Task: estimate the ωB97M-V//ωB97X-D3(BJ) result for gaseous Cu(NH2)(acac) (name: (acetylacetonato)(amido)copper).
Answer: Cu(3d) character of the attached electron's orbital at the anion's equilibrium geometry 51 %, N(2p) character of the attached electron's orbital at the anion's equilibrium geometry 27 %, Cu(4s) character of the attached electron's orbital at the anion's equilibrium geometry 12 %, O(2p) character of the attached electron's orbital at the anion's equilibrium geometry 5 % and root-mean-square orbital radius r_rms of the excess electron (relaxed anion) 1.6 angstrom